At the r2SCAN on HSE06 geometries level, an yttrium–oxygen divacancy in cubic Y2O3 (space group Ia-3, #206) (charge -2, spin 1/2, on the Y site with 6 O at a mean 2.28 Å, about C1 symmetry, nucleus: O with 4 Y at 2.25 to 2.30 Å, 6.26 Å from the atom with the most spin) (remark: in a test radical the isotropic part was over 25% off the all-electron value) shows a Fermi contact hyperfine coupling a_iso of ¹⁷O of -10.8 MHz and an anisotropic ¹⁷O hyperfine coupling constant b (A∥ = a + 2b) of -1.73 MHz.